Simulation summary

Calculations on the Σ21 (111) twist grain boundary in fluorite NiSi2 with r2SCAN yield a shortest Ni-Ni distance of 3.48 Å, a shortest Ni-Si distance of 2.20 Å and a shortest Si-Si distance of 2.30 Å.